Q: What does optB88-vdW give for a neutral tungsten-on-titanium antisite (site 2 of 4) in CrTi8WC10 in #12 (40-atom simulation cell)?
A: The density of states N(E) averaged over approximately EF ± 0.4 eV is 0.316 states/eV per atom, the spin polarisation of the electronic states near the Fermi level is 10.38 %, the total spin magnetic moment of the cell is 3.424 μB and the max. atomic spin moment ms is 1.733 μB.